Simulation summary

formula; symmetry; functional; result
WAl2O6; P6/mcc; r²SCAN0, of the electrons alone, at long wavelengths; "birefringence magnitude 0.142; refr. index 1.619"
SnSb2 (0001); P-3m1; r²SCAN+rVV10; surface energy γ 0.49 J/m²